Computed values

| crystal | case | theory | remark | Ta 4f7/2 BE (vs. EF, one-point calibration to experiment) [eV] |
|---|---|---|---|---|
| adsorbate-free Mo(110) | Ta atom (bonded to 5 Cl, and to 2 Mo of the surface) of intact adsorbed TaCl5, surface coverage 0.89 nm⁻² | r2SCAN ΔSCF on r2SCAN+rVV10 geometries | its lab check passed, but had no case like this; its calibration, in a metal, may not carry over; at best metastable, as a reacted form is lower; less sure for a transition metal in a compound | 23.66 |